r2SCAN+rVV10 gives an O atom (in C5HF6O2; bonded to C, and to Ga of the surface) of reacted hexafluoroacetylacetone (enol) (split into C5HF6O2 (on Ga and O) and H (on O)) on clean β-Ga2O3(010) surface (adsorbate coverage of 0.73 per nm²) (remark: the surface is metastable, as it has a lower form; other products may be lower) a d_O-C of 1.35 Å, an O–Ga bond length to the surface of 1.83 Å and a height h above the top non-H atom of the adsorbate-free slab of 1.3 Å.

harmonic transition-state theory on r2SCAN+rVV10//rev-vdW-DF2 predicts that the reaction Ru(acac)3* → Ru(CH3C(O)CHC(CH2)O)(acac)2* + H* on Ru(0001) precovered with 5.0 O per nm² (1.59 nm² cell, acac: acetylacetonate) (remark: the same calculation in rev-vdW-DF2 missed its lab check on clean surfaces' barriers; any barrier to entering the layer is left out; may be too fast, as any rise to the separated fragments isn't counted) has a log10 of the reactive uptake coefficient at 300 °C, excluding site blocking by the layer of 0.0.

HSE06 + Boltzmann transport with a constant mean free path predicts that SrPtGe3 (I4mm, #107) (DFT-r2SCAN optimised crystal structure) (remark: the same calculation in r2SCAN missed its lab check) has an ordinary Hall coefficient R0 at 295 K in a weak field parallel to a (negative for electron-like carriers) of 0.336 ×10⁻¹⁰ m³/C, an ordinary weak-field Hall coefficient at 295 K with the field along the c axis (negative for electron-like carriers) of 4.59 ×10⁻¹⁰ m³/C and a direction-averaged ordinary low-field Hall coefficient RH at 295 K (negative for electrons) of 1.75 ×10⁻¹⁰ m³/C.

r2SCAN on r2SCAN+rVV10 geometries gives paired Al_Zr and V_O at the 180° DW on (010) in o-ZrO2 (Pca2_1) (Pbca-type DW (tetragonal-mode reversal, no polar-layer shift), charge state +1, complex at (0, 0, 0) and (0.25, -0.25, 0.25) of the nonpolar parent, 3-coordinate O site, 54 Å² of DW per complex) (remark: not checked against measurements; uncorrected for its images' field, which can attract the wall) an energy of attraction between the defect and the domain wall (negative if they repel) of -0.003 eV and an absolute energy difference between the two domains of 0.000 eV.

HSE06 on r2SCAN+rVV10 geometries gives layered hexagonal (held flat) GaN with Zn on 16.7% of the cation sites and Hf on 16.7% of the cation sites (stress-free, one quasi-random Ga32Zn8Hf8N48 cell) (remark: not checked against measurements) a valence-band-edge shift from the wurtzite phase, referenced to the anions of 0.33 eV and a CBM relative to wurtzite CBM (aligned at the anions) of 0.04 eV.

scalar-relativistic Hartree-Fock predicts that a neutral F atom interacting with a neutral K atom in vacuum (lowest electronic state found, unrestricted calculation) (remark: unlike r2SCAN's) has a number of unpaired electrons (nα − nβ) at r = 0.4 Å of 2 and a number of unpaired electrons (nα − nβ) at r = 0.7 Å of 2.

DFT-r2SCAN gives a Zn atom (bonded to 4 O; to 5 O without the defect; 2.57 Å from the defect) at an O vacancy holding one H (charge -1; as H on metal; the missing O was bonded to 2 In and 1 Zn; nearest metals In at 1.6 Å, In at 2.1 Å, In at 2.2 Å, Zn at 2.6 Å and Zn at 3.1 Å) in a-In–Ga–Zn–O with cation ratio In:Ga:Zn = 3:1:1 (remark: such values missed their lab check; a learned potential made the glass; it may ionize in a larger cell; metals trap two of the electrons, and in HSE06 such forms are almost never as stable as charge +1; the sign means little, as η is near 1) a ⁶⁷Zn quadrupole coupling C_Q (eQV_zz/h) of -23.1 MHz and an electric field gradient asymmetry parameter of 0.93.

optB88-vdW//rev-vdW-DF2 predicts that the reaction CHCHCHCHCCHC* → CHCHCCHC* + C2H2* on Rh(111) (remark: the same calculation in rev-vdW-DF2 missed its lab check) has an activation barrier relative to the adsorbed reactant of 1.23 eV.